{"formula": "ordered Cd₀.₅Zn₀.₅Ga₂O₄", "sg": "R3m, No. 160", "xc": "PET-MAD-S 1.6 (machine-learned potential)", "lowest optical phonon frequency at Γ (imaginary shown as negative) [1/cm]": 96.82, "average lattice thermal conductivity at 300 K [W/m-K]": 4.621, "κ_L perpendicular to c at 300 K [W/m-K]": 4.215, "κ_L along the c axis at 300 K [W/m-K]": 5.431, "isotropic average of the lattice thermal conductivity tensor at 300 K in the absence of isotopic disorder [W/m-K]": 4.657}
{"formula": "ordered Cd₀.₄Hg₀.₆Te", "sg": "R3m, No. 160", "case": "-2% biaxial strain in the (0001) plane", "xc": "r2SCAN", "lowest optical phonon frequency at Γ (imaginary shown as negative) [1/cm]": 15.92}